First-principles data

r²SCAN predicts that FKMoO₃ (P2₁/m) has a Mo–O nearest-neighbor distance of 1.71 Å, a Mo–F nearest-neighbor distance of 2.09 Å and a K–F nearest-neighbor distance of 2.60 Å.
r²SCAN+rVV10 predicts that PaRb₂S₃ (C2/m) has an average QTAIM atomic volume of Rb of 27.9 Å3, an average QTAIM atomic volume of Pa of 21.1 Å3 and an average QTAIM atomic volume of S of 34.5 Å3.